Computed values

HSE06, on the structure from r2SCAN, of the electrons alone, at long wavelengths predicts that In6MoO12 [R-3] has an index of refraction calculated with HSE06 of 2.186 and a HSE06-calculated refractive-index anisotropy Δn of 0.071.

HSE06, on the structure from B3LYP, of the electrons alone, at long wavelengths predicts that NaLiMgAlBTe5 [C222_1] has an index of refraction calculated with HSE06 of 2.375 and a HSE06-calculated refractive-index anisotropy Δn of 0.088.

HSE06, on the structure from r2SCAN, of the electrons alone, at long wavelengths predicts that Sr8Be2GeSi5B4O28 [P-4] has an index of refraction calculated with HSE06 of 1.689 and a HSE06-calculated refractive-index anisotropy Δn of 0.004.

HSE06, on the structure from HSEsol, of the electrons alone, at long wavelengths predicts that K3V4O10(BO3) [P3] has an index of refraction calculated with HSE06 of 1.861 and a HSE06-calculated refractive-index anisotropy Δn of 0.359.